DFT results

Within TASK, ordered Sn0.125Ge0.125Si0.75 [No. 82] ((100) in-plane biaxial strain of +1.2%) is found to have a hole mass (harmonic mean over directions) of 0.177 m_e.
Mo4ZrHfO16 [No. 5] ((001) in-plane biaxial strain of -1%) was studied in DFT (PBEsol), where its hole mass (harmonic mean over directions) equals 1.970 m_e, its median energy of the optical transitions equals 6.397 eV, its energy relative to the unstrained cell equals 1.908 meV/atom and its mean in-plane stress, positive in tension equals -2.113 GPa.
ordered W0.25Mo0.75Se2 [No. 187] ((0001) in-plane biaxial strain of -3%) was studied in GFN1-xTB (tight binding) (remark: doubtful: it relaxed to a cell whose proportions differ from the given one's by over 8%), where its hole mass (harmonic mean over directions) equals 1.120 m_e, its energy relative to the unstrained cell equals 19.25 meV/atom and its mean in-plane stress, positive in tension equals -5.446 GPa.
Within r2SCAN meta-GGA, HgSnS2 [No. 156] (at 2 gigapascals) is found to have a hole mass (harmonic mean over directions) of 0.559 m_e.
α-quartz SiO2 was studied in HSE06 hybrid DFT (remark: doubtful), where its hole mass (harmonic mean over directions) equals 3.485 m_e.
Al3ScZn2O8 [No. 8] was studied in DFT (PBEsol) (remark: doubtful), where its hole mass (harmonic mean over directions) equals 2.024 m_e.
CsSnPBr6 [P312] was studied in DFT (PBEsol) (remark: doubtful), where its hole mass (harmonic mean over directions) equals 4.500 m_e.
CO2 [No. 136] was studied in r²SCAN+D3(BJ) (remark: doubtful), where its hole mass (harmonic mean over directions) equals 3.453 m_e.
Within N12, BiCaSe2Br [No. 12] ((001) in-plane biaxial strain of +0.75%) is found to have a hole mass (harmonic mean over directions) of 2.138 m_e.
Within rVV10, C15H30InN3O3S3 [No. 2] (remark: doubtful: the cell isn't fully relaxed) is found to have a hole mass (harmonic mean over directions) of 4.741 m_e.
Within HSEsol, CH3Br [No. 14] (remark: doubtful) is found to have a hole mass (harmonic mean over directions) of 2.935 m_e.
C7H5IO2 [No. 4] (at 4.5 gigapascals) was studied in DFT-LDA, where its hole mass (harmonic mean over directions) equals 1.178 m_e.